Computed values

intermetallic Ru₅Ni₃(112̄0) surface in P3m1, thickness t = 6.6 Å by r2SCAN => density of states within about 0.2 eV of the Fermi level 1.487 states/eV per atom
intermetallic Rh₈Al(110) surface in I4/mmm, thickness t = 22.7 Å by r2SCAN+D3(BJ) => density of states within about 0.2 eV of the Fermi level 1.427 states/eV per atom
intermetallic SrCa₂Zn₂Ga₂ in R3̄m by HSE12 => density of states within about 0.2 eV of the Fermi level 0.262 states/eV per atom
intermetallic MoNiCu₂(110) surface in P4mm, thickness t = 7.3 Å by PBEsol => density of states within about 0.2 eV of the Fermi level 0.707 states/eV per atom